Computed values

At the DFT-PBE level, orthorhombic ordered Hf0.25Zr0.75O2 (#38) (-1.5% equibiaxial strain in (001), other strain components zero) shows an energy difference ΔE with respect to the unstrained lattice of 9.861 meV atom⁻¹ and a mean in-plane stress (negative in compression) of -8.961 GPa. At the DFT-PBEsol level, Ti3ReS7Te (P3m1) (on the lattice of Mo3ReS7Te) shows a N(E) within ~0.4 eV of EF of 0.462 states/eV per atom. At the PET-MAD-S 1.6 (machine-learned potential) level, cubic CsKPtF6 (#216) (under uniaxial strain of +2% in the [111] direction) shows a mean atomic volume of 18.5 Å³ per atom. According to MACE-MPA-0 (machine-learned potential), InBPSb (R3m) (at 1.5 GPa) has a minimum optical phonon frequency ω_min at the Γ point (imaginary modes negative) of 64.41 cm-1. According to MS2, a 2D form of cadmium(II) iodide (CdI2) has an E_vac − E_CBM of 3.70 eV. At the DFT-PBEsol level, orthorhombic potassium metaarsenite (KAsO2) (#57) ((100) plane strained biaxially by -1%) shows a static dielectric constant κ of 7.2. According to HSE06@PBE, monoclinic indium digermanate has a calculated smallest valence-to-conduction band gap at the same k-point of 3.405 eV. Experimentally, it has a band gap of 4.43 eV. At the DFT-PBEsol level, Hg5S4Te (I-4m2) shows a crystallographic density Dx of 7.684 g/cm³, a mean NN distance of 2.585 Å, a lattice parameter a of 4.268 Å, a cell length c of 29.86 Å and an average of the 4 shortest interatomic distances from the Hg site of 2.607 Å.